Relaxed structures from a DFT study of interstitial C at the Si core of the Lomer edge dislocation in SiC (F-43m)

They can include metastable forms and reference structures, such as a clean host or a free molecule. Learned potentials proposed many of the starting structures, and made any amorphous part.

The defect in the dipole's cell (C281Si280, charge -2), relaxed in r2SCAN:
561
Lattice="15.3561 -15.482 -1.5404 15.3562 15.482 1.5401 0 0 12.3218" pbc="T T T"
Si 15.286 -13.817 0
C 16.91 -12.721 0.001
C 13.892 -12.65 0
Si 15.734 -9.392 0
Si 18.804 -9.433 0.001
Si 12.729 -9.313 0
Si 9.724 -9.201 0
C 14.267 -8.259 0
C 17.298 -8.298 0
C 20.406 -8.339 0
C 8.185 -8.187 0.001
C 11.264 -8.201 0
Si 6.653 -5.143 0.002
Si 9.727 -5.146 0.001
Si 12.741 -5.067 0
Si 15.742 -4.994 -0.001
Si 18.825 -4.951 0
Si 21.966 -4.889 0
Si 25.116 -4.891 0
C 8.19 -4.16 0.003
C 11.204 -4.055 0.001
C 5.184 -4.04 0.004
C 14.183 -3.918 -0.003
C 17.227 -3.866 -0.001
C 20.347 -3.796 0
C 26.744 -3.796 0
C 23.545 -3.7 0
Si 7.072 -0.979 0.004
Si 9.37 -1.008 0.002
Si 4.171 -0.663 -0.001
Si 12.285 -0.732 -0.025
Si 1.114 -0.581 0
Si 15.29 -0.598 -0.001
Si 18.375 -0.524 0
Si 28.724 -0.517 0
Si 21.557 -0.371 0
Si 25.533 -0.369 0
C 15.051 -14.907 1.541
Si 14.059 -11.561 1.54
Si 17.095 -11.627 1.54
C 15.643 -10.482 1.542
C 18.719 -10.544 1.544
C 12.666 -10.369 1.541
Si 8.186 -7.172 1.541
Si 11.269 -7.177 1.541
Si 14.285 -7.191 1.541
Si 17.321 -7.189 1.542
Si 20.424 -7.197 1.543
Si 23.537 -7.217 1.54
C 6.641 -6.165 1.541
C 9.733 -6.167 1.541
C 12.778 -6.115 1.541
C 15.789 -6.083 1.541
C 18.863 -6.073 1.542
C 21.985 -6.042 1.541
Si 8.198 -3.143 1.54
Si 5.269 -2.982 1.54
Si 11.139 -3.004 1.54
Si 14.073 -2.837 1.54
Si 17.115 -2.763 1.541
Si 20.266 -2.67 1.541
Si 26.827 -2.671 1.54
Si 23.543 -2.542 1.54
C 6.792 -2.005 1.54
C 9.619 -2.03 1.54
C 12.499 -1.789 1.54
C 3.926 -1.747 1.541
C 15.499 -1.685 1.54
C 18.582 -1.619 1.54
C 28.521 -1.614 1.54
C 21.783 -1.485 1.54
C 25.313 -1.483 1.54
Si 10.434 1.259 1.54
Si 6.07 1.496 1.54
C 8.683 1.494 1.538
Si 2.984 1.61 1.541
Si 13.412 1.575 1.539
Si 16.45 1.657 1.54
Si 19.451 1.757 1.54
Si 27.637 1.759 1.54
Si 22.256 2.085 1.541
Si 24.829 2.086 1.54
C 7.712 2.543 1.541
C 11.729 2.611 1.539
C 4.63 2.674 1.541
C 14.821 2.749 1.54
C 17.839 2.83 1.54
C 20.708 3.051 1.541
C 26.378 3.051 1.54
C 23.543 3.324 1.54
Si 9.735 5.922 1.54
Si 6.583 5.965 1.541
Si 12.9 6.029 1.54
Si 15.985 6.086 1.54
Si 18.995 6.167 1.54
Si 22.001 6.281 1.541
C 8.173 7.101 1.54
C 11.291 7.113 1.54
C 14.416 7.174 1.54
C 17.456 7.222 1.54
C 20.461 7.282 1.541
Si 19.002 10.425 1.542
Si 12.905 10.526 1.54
Si 15.998 10.495 1.54
C 14.511 11.62 1.54
C 17.565 11.581 1.541
Si 15.303 -13.819 3.08
C 16.951 -12.722 3.081
C 13.906 -12.65 3.081
Si 15.738 -9.392 3.082
Si 18.811 -9.434 3.084
Si 12.731 -9.313 3.081
Si 9.725 -9.201 3.081
C 14.269 -8.26 3.081
C 17.302 -8.299 3.084
C 20.411 -8.338 3.09
C 8.185 -8.187 3.081
C 11.265 -8.201 3.081
Si 6.653 -5.143 3.079
Si 9.727 -5.146 3.079
Si 12.741 -5.067 3.081
Si 15.743 -4.993 3.083
Si 18.825 -4.95 3.083
Si 21.967 -4.889 3.082
Si 25.117 -4.891 3.08
C 8.19 -4.16 3.078
C 11.204 -4.055 3.08
C 5.184 -4.04 3.077
C 14.183 -3.918 3.084
C 17.227 -3.865 3.082
C 20.347 -3.796 3.082
C 26.744 -3.797 3.08
C 23.545 -3.7 3.081
Si 7.071 -0.979 3.077
Si 9.37 -1.008 3.079
Si 4.171 -0.663 3.082
Si 12.285 -0.732 3.104
Si 1.114 -0.581 3.082
Si 15.29 -0.597 3.081
Si 18.375 -0.524 3.081
Si 28.724 -0.518 3.081
Si 21.558 -0.371 3.081
Si 25.533 -0.369 3.081
C 10.663 0.274 3.126
C 5.862 0.393 3.077
C 2.774 0.516 3.081
C 13.644 0.487 3.082
C 16.698 0.568 3.081
C 19.776 0.671 3.081
C 27.319 0.673 3.081
C 22.727 1.068 3.081
C 24.362 1.068 3.081
Si 8.067 3.634 3.088
Si 11.482 3.721 3.066
Si 4.848 3.773 3.083
Si 14.621 3.84 3.077
Si 17.664 3.916 3.08
Si 20.61 4.102 3.081
Si 26.471 4.103 3.08
Si 23.54 4.29 3.081
C 9.755 4.745 3.063
C 6.52 4.832 3.096
C 12.973 4.911 3.077
C 16.073 4.994 3.08
C 19.057 5.112 3.081
C 22.013 5.274 3.081
C 25.068 5.274 3.081
Si 11.289 8.265 3.078
Si 14.404 8.285 3.08
Si 17.445 8.292 3.081
Si 20.46 8.305 3.081
C 9.739 9.436 3.08
C 12.859 9.4 3.08
C 15.941 9.401 3.08
C 18.955 9.373 3.081
Si 14.63 12.723 3.08
Si 17.691 12.669 3.081
C 16.259 13.813 3.081
C 15.059 -14.905 4.621
Si 14.067 -11.561 4.621
Si 17.114 -11.629 4.621
C 18.747 -10.556 4.622
C 15.656 -10.486 4.621
C 12.671 -10.37 4.621
Si 8.186 -7.172 4.62
Si 11.269 -7.178 4.621
Si 14.286 -7.191 4.622
Si 17.324 -7.19 4.623
Si 20.427 -7.198 4.625
Si 23.541 -7.218 4.62
C 6.64 -6.164 4.619
C 9.732 -6.167 4.62
C 12.778 -6.116 4.621
C 15.791 -6.085 4.623
C 18.865 -6.072 4.624
C 21.988 -6.042 4.622
Si 8.193 -3.15 4.616
Si 5.258 -2.995 4.618
Si 11.138 -3.016 4.625
Si 14.07 -2.839 4.63
Si 17.112 -2.761 4.623
Si 20.264 -2.669 4.622
Si 26.827 -2.671 4.621
Si 23.543 -2.542 4.621
C 6.774 -2.022 4.612
C 9.622 -2.048 4.623
C 12.493 -1.795 4.64
C 3.923 -1.75 4.621
C 15.492 -1.683 4.623
C 18.578 -1.618 4.622
C 28.521 -1.614 4.621
C 21.782 -1.484 4.621
C 25.313 -1.483 4.621
Si 10.214 1.395 4.59
Si 6.216 1.451 4.611
Si 3.032 1.602 4.619
Si 13.356 1.581 4.613
Si 16.431 1.657 4.619
Si 19.443 1.758 4.62
Si 27.643 1.759 4.621
Si 22.254 2.085 4.621
Si 24.83 2.085 4.621
C 8.132 2.42 4.594
C 11.625 2.644 4.617
C 4.75 2.663 4.62
C 14.78 2.752 4.619
C 17.825 2.83 4.62
C 20.704 3.051 4.621
C 26.382 3.051 4.621
C 23.542 3.323 4.621
Si 9.742 5.919 4.612
Si 6.588 5.963 4.631
Si 12.901 6.028 4.616
Si 15.984 6.085 4.62
Si 18.994 6.167 4.621
Si 22.001 6.281 4.621
C 8.179 7.1 4.62
C 11.292 7.112 4.616
C 14.416 7.174 4.62
C 17.456 7.222 4.621
C 20.461 7.282 4.621
Si 19.002 10.425 4.619
Si 12.905 10.526 4.62
Si 15.998 10.495 4.62
C 14.511 11.62 4.621
C 17.565 11.581 4.621
Si 15.308 -13.818 6.161
C 16.959 -12.722 6.161
C 13.91 -12.65 6.161
Si 15.743 -9.394 6.161
Si 18.822 -9.44 6.161
Si 12.733 -9.314 6.161
Si 9.725 -9.201 6.161
C 20.425 -8.352 6.161
C 14.273 -8.263 6.161
C 17.31 -8.304 6.161
C 8.185 -8.187 6.16
C 11.266 -8.202 6.161
Si 9.724 -5.15 6.161
Si 6.65 -5.147 6.16
Si 12.741 -5.071 6.163
Si 15.742 -4.994 6.164
Si 18.824 -4.948 6.162
Si 21.968 -4.889 6.162
Si 25.118 -4.892 6.161
C 8.187 -4.163 6.158
C 11.204 -4.062 6.164
C 5.179 -4.045 6.16
C 14.181 -3.92 6.167
C 17.224 -3.863 6.163
C 20.346 -3.795 6.162
C 26.744 -3.797 6.161
C 23.545 -3.7 6.161
Si 7.044 -1.022 6.155
Si 9.349 -1.039 6.156
Si 4.177 -0.668 6.16
Si 12.221 -0.693 6.161
Si 1.12 -0.581 6.161
Si 15.266 -0.593 6.16
Si 18.365 -0.523 6.161
Si 28.727 -0.517 6.161
Si 21.554 -0.371 6.161
Si 25.533 -0.369 6.161
C 5.89 0.388 6.159
C 10.499 0.369 6.162
C 2.789 0.519 6.162
C 13.594 0.506 6.16
C 16.676 0.573 6.161
C 19.767 0.673 6.161
C 27.322 0.674 6.161
C 22.725 1.068 6.161
C 24.362 1.068 6.161
Si 8.174 3.566 6.151
Si 11.472 3.748 6.156
Si 4.895 3.766 6.161
Si 14.613 3.843 6.159
Si 17.659 3.916 6.16
Si 20.608 4.101 6.161
Si 26.474 4.103 6.161
Si 23.541 4.289 6.161
C 6.581 4.787 6.162
C 9.774 4.766 6.156
C 12.973 4.914 6.159
C 16.069 4.993 6.16
C 19.055 5.111 6.161
C 22.012 5.273 6.161
C 25.07 5.273 6.161
Si 11.29 8.264 6.159
Si 14.404 8.285 6.16
Si 17.445 8.292 6.16
Si 20.46 8.305 6.16
C 9.74 9.436 6.16
C 12.859 9.399 6.16
C 15.941 9.401 6.161
C 18.955 9.374 6.159
Si 14.63 12.722 6.161
Si 17.689 12.667 6.161
C 16.258 13.812 6.162
C 15.059 -14.905 7.701
Si 14.067 -11.561 7.702
Si 17.114 -11.629 7.702
C 18.747 -10.556 7.701
C 15.656 -10.486 7.701
C 12.671 -10.37 7.701
Si 8.184 -7.173 7.701
Si 11.269 -7.179 7.701
Si 14.287 -7.194 7.701
Si 17.325 -7.191 7.7
Si 20.427 -7.199 7.698
Si 23.541 -7.219 7.702
C 6.639 -6.165 7.701
C 9.731 -6.168 7.701
C 12.779 -6.12 7.701
C 15.792 -6.088 7.7
C 18.865 -6.073 7.699
C 21.988 -6.042 7.701
Si 8.189 -3.16 7.701
Si 5.255 -3.001 7.701
Si 11.13 -3.015 7.701
Si 14.055 -2.829 7.701
Si 17.105 -2.76 7.702
Si 20.262 -2.669 7.701
Si 26.827 -2.671 7.701
Si 23.543 -2.542 7.701
C 6.775 -2.031 7.701
C 9.611 -2.044 7.701
C 3.926 -1.75 7.702
C 12.462 -1.77 7.701
C 15.479 -1.677 7.701
C 18.572 -1.616 7.701
C 28.522 -1.613 7.701
C 21.779 -1.484 7.701
C 25.313 -1.483 7.701
Si 6.229 1.441 7.701
Si 10.154 1.425 7.701
Si 3.041 1.602 7.702
Si 13.337 1.59 7.701
Si 16.423 1.66 7.701
Si 19.44 1.758 7.701
Si 27.645 1.76 7.701
Si 22.253 2.085 7.701
Si 24.83 2.085 7.701
C 8.172 2.405 7.701
C 11.604 2.649 7.7
C 4.768 2.659 7.702
C 14.77 2.753 7.701
C 17.82 2.83 7.701
C 20.702 3.05 7.702
C 26.383 3.05 7.701
C 23.542 3.323 7.701
Si 6.613 5.942 7.701
Si 9.748 5.928 7.701
Si 12.902 6.03 7.7
Si 15.984 6.085 7.701
Si 18.994 6.167 7.701
Si 22.001 6.281 7.701
C 8.185 7.1 7.701
C 11.296 7.116 7.701
C 14.417 7.174 7.701
C 17.455 7.222 7.701
C 20.461 7.282 7.701
Si 18.998 10.422 7.7
Si 12.904 10.525 7.701
Si 15.997 10.494 7.701
C 14.51 11.619 7.702
C 17.563 11.58 7.701
Si 15.303 -13.819 9.242
C 16.951 -12.722 9.242
C 13.906 -12.65 9.242
Si 15.738 -9.392 9.241
Si 18.811 -9.434 9.239
Si 12.73 -9.314 9.241
Si 9.724 -9.201 9.242
C 14.269 -8.261 9.241
C 17.303 -8.3 9.239
C 20.411 -8.339 9.233
C 8.184 -8.187 9.242
C 11.264 -8.201 9.241
Si 9.724 -5.15 9.242
Si 6.65 -5.147 9.243
Si 12.741 -5.072 9.239
Si 15.742 -4.995 9.238
Si 18.824 -4.95 9.24
Si 21.967 -4.889 9.241
Si 25.117 -4.891 9.242
C 8.187 -4.163 9.244
C 11.204 -4.062 9.238
C 5.179 -4.045 9.243
C 14.181 -3.921 9.235
C 17.225 -3.865 9.24
C 20.346 -3.796 9.241
C 26.744 -3.797 9.241
C 23.545 -3.7 9.241
Si 7.044 -1.022 9.247
Si 9.35 -1.039 9.246
Si 4.177 -0.667 9.243
Si 12.221 -0.694 9.241
Si 1.12 -0.581 9.242
Si 15.266 -0.593 9.242
Si 18.365 -0.523 9.242
Si 28.727 -0.517 9.241
Si 21.554 -0.371 9.242
Si 25.533 -0.369 9.241
C 5.89 0.388 9.244
C 10.499 0.369 9.24
C 2.789 0.519 9.242
C 13.594 0.506 9.241
C 16.677 0.572 9.241
C 19.767 0.673 9.241
C 27.322 0.674 9.241
C 22.725 1.068 9.242
C 24.362 1.068 9.241
Si 11.472 3.748 9.245
Si 4.894 3.765 9.243
Si 14.613 3.843 9.242
Si 17.659 3.916 9.241
Si 20.608 4.102 9.242
Si 26.474 4.103 9.241
Si 23.541 4.29 9.241
C 6.581 4.786 9.242
C 9.774 4.765 9.245
C 12.973 4.914 9.242
C 16.07 4.993 9.241
C 19.055 5.112 9.241
C 22.012 5.274 9.241
C 25.07 5.274 9.241
Si 11.29 8.264 9.243
Si 14.403 8.284 9.242
Si 17.444 8.291 9.241
Si 20.459 8.305 9.241
C 9.74 9.436 9.242
C 12.859 9.399 9.242
C 15.941 9.4 9.241
C 18.953 9.373 9.241
Si 14.63 12.722 9.241
Si 17.689 12.667 9.242
C 16.261 13.813 9.242
Si 8.174 3.566 9.252
C 15.051 -14.906 10.782
Si 14.059 -11.561 10.782
Si 17.095 -11.627 10.783
C 15.643 -10.483 10.781
C 18.72 -10.545 10.779
C 12.666 -10.369 10.782
Si 8.185 -7.172 10.783
Si 11.268 -7.178 10.782
Si 14.285 -7.191 10.781
Si 17.321 -7.19 10.78
Si 20.424 -7.198 10.779
Si 23.537 -7.218 10.782
C 6.64 -6.164 10.784
C 9.732 -6.167 10.783
C 12.777 -6.116 10.781
C 15.789 -6.084 10.78
C 18.863 -6.073 10.78
C 21.985 -6.042 10.781
Si 8.193 -3.15 10.786
Si 5.258 -2.995 10.785
Si 11.139 -3.016 10.777
Si 14.07 -2.84 10.772
Si 17.112 -2.762 10.78
Si 20.264 -2.67 10.781
Si 26.827 -2.671 10.781
Si 23.543 -2.542 10.781
C 6.774 -2.023 10.79
C 9.623 -2.047 10.78
C 12.494 -1.795 10.762
C 3.924 -1.75 10.782
C 15.492 -1.684 10.779
C 18.578 -1.618 10.781
C 28.521 -1.613 10.781
C 21.781 -1.485 10.781
C 25.313 -1.483 10.781
Si 10.215 1.394 10.811
Si 6.216 1.451 10.792
Si 3.032 1.602 10.784
Si 13.357 1.581 10.788
Si 16.431 1.657 10.783
Si 19.443 1.758 10.782
Si 27.643 1.759 10.782
Si 22.254 2.085 10.782
Si 24.83 2.086 10.782
C 8.132 2.42 10.808
C 11.626 2.644 10.784
C 4.75 2.663 10.783
C 14.781 2.752 10.782
C 17.825 2.83 10.781
C 20.704 3.051 10.782
C 26.382 3.051 10.781
C 23.542 3.323 10.782
Si 9.742 5.919 10.79
Si 6.588 5.963 10.772
Si 12.901 6.028 10.785
Si 15.984 6.086 10.782
Si 18.994 6.168 10.782
Si 22.001 6.281 10.782
C 8.179 7.099 10.783
C 11.292 7.112 10.786
C 14.416 7.174 10.782
C 17.456 7.222 10.782
C 20.461 7.282 10.782
Si 18.998 10.422 10.782
Si 12.905 10.526 10.782
Si 15.997 10.494 10.782
C 14.511 11.62 10.782
C 17.564 11.58 10.782
C 10.664 0.274 12.277
C 5.862 0.393 12.326
C 2.774 0.516 12.323
C 13.645 0.487 12.319
C 16.698 0.568 12.321
C 19.776 0.671 12.321
C 27.319 0.673 12.322
C 22.727 1.068 12.322
C 24.362 1.068 12.322
Si 8.066 3.634 12.314
Si 11.482 3.721 12.335
Si 4.848 3.773 12.321
Si 14.621 3.84 12.325
Si 17.664 3.916 12.322
Si 20.61 4.102 12.322
Si 26.47 4.103 12.322
Si 23.54 4.29 12.322
C 9.755 4.745 12.339
C 6.52 4.832 12.307
C 12.973 4.911 12.324
C 16.073 4.994 12.321
C 19.057 5.112 12.322
C 22.012 5.274 12.322
C 25.068 5.275 12.322
Si 11.29 8.264 12.323
Si 14.403 8.285 12.322
Si 17.445 8.292 12.323
Si 20.46 8.305 12.323
C 9.739 9.436 12.322
C 12.859 9.4 12.322
C 15.941 9.401 12.322
C 18.955 9.374 12.324
Si 14.63 12.722 12.322
Si 17.689 12.667 12.322
C 16.258 13.812 12.321
